Q: What does DFT-PBEsol give for monoclinic Be3Zn3SiGe5As12 (C2, monoclinic)?
A: The hole eff. mass (directional harmonic avg.) is 0.146 m0 and the mixing energy relative to BeZnSi2As4 and BeZnGe2As4 in the C2 structure is 0.935 meV atom⁻¹.

Task: estimate the HSE12s result for triclinic Ba2Sr4Te5S (P-1, triclinic).
Answer: hole eff. mass (directional harmonic avg.) 0.412 m0, Hill-averaged shear modulus GH 21.52 GPa, E_VRH 53.53 GPa, largest normal-mode wavenumber at the simulation cell's Brillouin-zone center 184.0 cm⁻¹, mixing energy relative to BaSr2S3 and BaSr2Te3 in the C2/c structure 26.96 meV atom⁻¹ and νH 0.243

Task: estimate the DFT-PBEsol result for trigonal Cs2KI3 (P-3m1, trigonal).
Answer: hole eff. mass (directional harmonic avg.) 1.254 m0, Hill-averaged shear modulus GH 4.86 GPa, E_VRH 12.64 GPa, elastic constant C11 16.45 GPa and elastic constant C12 5.94 GPa

Q: What does DFT (LDA) give for tetragonal Tl2SeCl2Br4 (I4/m, tetragonal) (remark: doubtful)?
A: The hole eff. mass (directional harmonic avg.) is 0.968 m0.